Formula	Symmetry	System	Method	Result
Ag2O	R-3m	+2.4% biaxial strain in the (0001) plane	SOGGA11	D(E) averaged from about 0.2 eV below to about 0.2 eV above E_F 0.670 states/eV per atom; strain energy E_s 2.119 meV atom⁻¹; mean in-plane stress σ_∥ (positive = tensile) 1.383 GPa
Sr₄Ru₂CoNiSi₄	P1	-	r²SCAN+SOC	D(E) averaged from about 0.4 eV below to about 0.4 eV above E_F 0.577 states/eV per atom
TaMoC₂	P6̄m2	-	MACE-MPA-0 (machine-learned potential)	cell volume per atom 11.0 Å3/atom
TiCoSi	Pnma	ε_biax = -2.4% in the (001) plane	DFT-LDA	D(E) averaged from about 0.4 eV below to about 0.4 eV above E_F 0.772 states/eV per atom
Ni₃SbI₃	Pm	same cell size and shape as Zn₃SbI₃	GGA-PBEsol	magnetization M 0.17 μB/atom
MgBe2S3	Cc	-	HSE06+BSE	reflectivity at 589 nm 16.80 %; n(589 nm) 2.389
PdPbI₆	R3̄m	ε_biax = +0.75% in the (0001) plane	r²SCAN	lattice strain perpendicular to the (0001) planes -0.379 %
Ruddlesden-Popper Ba₂ZrO₄	-	+3% strain applied along the [001] axis	WC	lowest photon energy hν with α ≥ 10 μm⁻¹ 4.119 eV; reflectivity at 589 nm 14.85 %; n(589 nm) 2.254; extinction coefficient at 589 nm 0.000; n(193 nm) 2.174; extinction coefficient at 193 nm 1.077